ωB97M-V/SMD//B3LYP-D4 predicts that the first transition state in the aqueous cleavage of the Si-C bond of Si(OH)3-C2H5 (a cluster model of a low-k film, as made or after a plasma) by HF2⁻ (3 further explicit waters, etchant at 1 mol/L, associative path; at this point: Si-F forms) has a Si-C Wiberg bond order (bond to the leaving group) of 0.77, an intrinsic atomic orbital charge on the central Si of 1.82 e, an intrinsic atomic orbital charge on the leaving C of -0.74 e and a Si-F Wiberg bond order (forming bond) of 0.19.
ωB97M-V/SMD//B3LYP-D4 gives the second transition state of aqueous H3PO4 etching of the Si–C bond in Si(OH)2F–CH3 (cluster model of low-k SiCOH) (3 further explicit waters, etchant at 1 mol/L, associative path; at this point: Si-C breaks and 2 H transfers) a Si-C Wiberg bond order (bond to the leaving group) of 0.45, an intrinsic atomic orbital charge on the central Si of 1.89 e and an intrinsic atomic orbital charge on the leaving C of -0.87 e.
ωB97M-V/SMD//B3LYP-D4 gives the second intermediate in the aqueous cleavage of the Si-C bond of SiF3-C6H5 (a cluster model of a low-k film, as made or after a plasma) by F⁻ (3 further explicit waters, etchant at 1 mol/L, associative path; at this point: adduct) a Si-C Wiberg bond order (bond to the leaving group) of 0.67, an intrinsic atomic orbital charge on the central Si of 1.89 e, an intrinsic atomic orbital charge on the leaving C of -0.41 e and a Si-O Wiberg bond order (new bond) of 0.33.
ωB97M-V/SMD//B3LYP-D4 gives the first transition state in the aqueous cleavage of the Si-C bond of SiF3-C6H5 (a cluster model of a low-k film, as made or after a plasma) by acid hydrolysis with H3O⁺ (3 further explicit waters, etchant at 1 mol/L, associative path; at this point: Si-O forms) a Si-C Wiberg bond order (bond to the leaving group) of 0.78, an intrinsic atomic orbital charge on the central Si of 1.96 e, an intrinsic atomic orbital charge on the leaving C of -0.47 e and a Si-O Wiberg bond order (forming bond) of 0.21.
ωB97M-V/SMD//B3LYP-D4 gives the second transition state in the aqueous oxidation of the Si-C bond of Si(OSiH3)(OH)2-CH3 (a cluster model of a low-k organosilicate) by peracetic acid (3 further explicit waters, etchant at 1 mol/L, multistep oxidation; at this point: C-O forms, Si-C breaks, O-O breaks and 3 H transfers) (remark: probably too high, as this functional overestimates saddles with a long O-O bond) a Si-C Wiberg bond order (bond to the leaving group) of 0.49, an intrinsic atomic orbital charge on the central Si of 1.83 e and an intrinsic atomic orbital charge on the leaving C of -0.76 e.
ωB97M-V/SMD//B3LYP-D4 gives the first intermediate in the aqueous cleavage of the Si-C bond of SiF3-CH=CH2 (a cluster model of a low-k film, as made or after a plasma) by F⁻ (3 further explicit waters, etchant at 1 mol/L, associative path; at this point: adduct) a Si-C Wiberg bond order (bond to the leaving group) of 0.77, an intrinsic atomic orbital charge on the central Si of 1.92 e and an intrinsic atomic orbital charge on the leaving C of -0.62 e.